DFT results

rigid-ion Morse (force field) predicts that rutile GeO2 (P42/mnm) (+1.6% uniaxial strain along [100]) (remark: without LO-TO splitting) has a maximum zone-center phonon frequency (no LO-TO splitting) of 963 cm^-1. Measurements on unstrained GeO2 (rutile, P42/mnm) find a highest zone-centre phonon of 870 cm⁻¹ (single crystal, B2g, Raman).